Calculated properties

We ran SevenNet-l3i5 (machine-learned potential) on a trigonal MgAl2(11-20) slab (P-3m1) (slab thickness = 5.9 Å) and found that its γ_surf is 0.63 J/m2. When monoclinic HfSn2S5Se (Cm) is calculated with LDA (remark: doubtful: the gap is so narrow that the bands may be inverted), the conduction-band effective mass is 0.85 m₀. When Ba3Sr2CdO6 (Pmmm) is calculated with GGA-PBEsol, the volume is 18.3 Å³ per atom. We ran GGA-PBE on an ultrathin sheet of monoclinic ZrSnS4 (P2/m) (2L) and found that its EA is 6.40 eV. We ran r²SCAN on cubic Ta4InTe4Se4 (F-43m) and found that its volume is 26.5 Å³ per atom. We ran GGA-PBEsol on a neutral Na-on-Al antisite in NaAlSi (P4/nmm) (24-atom cell, from the pure elements) and found that its energy of formation is 1.53 eV. When a monoclinic Ga2Al3As3Sb2(010) slab (Cm) (slab thickness = 6.3 Å) is calculated with GGA-PBE, the ⟨dNN⟩ is 2.519 Å, the film thickness (nucleus to nucleus) is 4.953 Å and the closest atom–atom distance is 2.458 Å. When a monoclinic Ta5Nb(100) slab (P2/m) (slab thickness = 11.4 Å) is calculated with r²SCAN (remark: doubtful: it includes the strain energy of another functional's geometry), the γ_surf is 2.88 J/m2. We ran PBEsol+D3 on a sheet of Cd2PCl (P3m1) (3 layers) (remark: doubtful) and found that its work function Φ is 4.27 eV. When a zinc-blende cadmium selenide(110) slab (slab thickness = 13.2 Å) is calculated with GGA-PBE, the ⟨dNN⟩ is 2.643 Å, the film thickness (nucleus to nucleus) is 11.35 Å and the closest atom–atom distance is 2.618 Å. We ran PBE+D4 on an ultrathin sheet of Al5In3Ga4Te2Se10 (remark: doubtful) and found that its ionization energy is 5.53 eV. We ran GGA-PBEsol on monoclinic Nb4P4Se3S (C2) and found that its crystal density is 6.335 g/cm^3, its ⟨dNN⟩ is 2.487 Å, its a-axis length is 5.881 Å, its lattice constant b is 12.25 Å, its c lattice constant is 5.880 Å and its conventional-cell β is 108.8 degrees. When SnPb2Se2Te (Immm) is calculated with GGA-PBEsol, the a-axis length is 4.352 Å, the lattice constant b is 6.164 Å, the c lattice constant is 13.07 Å, the crystal density is 7.752 g/cm^3, the ⟨dNN⟩ is 3.030 Å and the closest atom–atom distance is 2.997 Å. We ran r²SCAN on tetragonal Fe4MnCo2Pt (P4/mmm) and found that its magnetization M is 2.39 μB/atom. When an ultrathin sheet of monoclinic HfSnSe4 (C2/m) (layer number N = 1) is calculated with PBE+D3(BJ), the calculated smallest valence-to-conduction band gap at the same k-point is 1.046 eV. When cubic SrCaOsH6 (F-43m) is calculated with r²SCAN+SOC, the mixing enthalpy with respect to Fm-3m Sr2OsH6 and Fm-3m Ca2OsH6 is 11.77 meV per atom.